Computed values

Compound	Space group	Case	Theory	Remark	Result	experimental value
rhombohedral Li5F3Cl2	R-3m	-	GGA-PBEsol	-	hole effective mass (harmonic mean over directions) 0.846 mₑ	-
In3GaAl2P6	P3m1	-	DFT-LDA	-	effective mass of electrons 0.13 mₑ	-
trigonal SnCo3O4	P3m1	-	PET-OMat-S (machine-learned potential)	-	volume per atom 13.7 Å3/atom	-
trigonal ordered Cs0.5Rb0.5I	P-3m1	-	GGA-PBEsol	-	theoretical density 3.761 g cm⁻³; nearest-neighbor distance averaged over all atoms 3.708 angstrom; unit-cell parameter a 5.142 angstrom; cell length c 9.105 angstrom; mean I-site bond distance (CN = 6) 3.742 angstrom	-
cubic ordered InSe0.75S0.25	Pm-3m	+3% uniaxial strain along [111]	DFT-LDA	without LO-TO splitting	highest optical phonon frequency at Γ 162 cm-1	-
rhombohedral BeMg3S3Se	R3m	-	RPBE	-	hole effective mass (harmonic mean over directions) 0.644 mₑ	-
Y2CuO4	I4/mmm	on the lattice of Pr2CuO4	GGA-PBEsol	-	nearest-neighbor distance averaged over all atoms 2.129 angstrom; mean Y-site bond distance (CN = 8) 2.457 angstrom	-
trigonal MgCdZnS3	P3m1	-	r2SCAN+D3(BJ)	-	effective mass of electrons 0.21 mₑ	-
monoclinic HfGe2SiO8	P2	-	GGA-PBE	-	Debye temperature ΘD from the average sound velocity 553.1 K	-
monoclinic ScIn2AlO6	Cm	-	DFT-LDA	-	computed Eg^dir 2.553 eV	-
monoclinic CuAlW2O8	P2	-	GGA-PBEsol	-	computed Eg^dir 0.800 eV	-
cubic Zr4Co7Ge6	Im-3m	-	GGA-PBE	-	unit-cell parameter a 7.881 angstrom; theoretical density 8.230 g cm⁻³; nearest-neighbor distance averaged over all atoms 2.521 angstrom; shortest Co–neighbor distance in the first coordination shell 2.433 angstrom; distance from cobalt to the furthest atom in its first coordination sphere 2.513 angstrom	-
rhombohedral BaCdF4	R-3m	-	WC	-	volume per atom 16.2 Å3/atom	-
HgBr	I4/mmm	-	DFT-LDA	-	ΔEf -0.64 eV/atom	formation enthalpy -206.9 kJ/mol for Hg2Br2, or -0.5361 eV/atom (298 K)
orthorhombic ZrNbSi2	Pmmm	at 7.5 GPa	LDA (VWN)	-	computed electronic band gap 0.00 eV	-
tetragonal CoAl3	P4/mmm	+1.6% biaxial strain in the (001) plane	PET-OMat-S (machine-learned potential)	without LO-TO splitting	highest optical phonon frequency at Γ 286 cm-1	-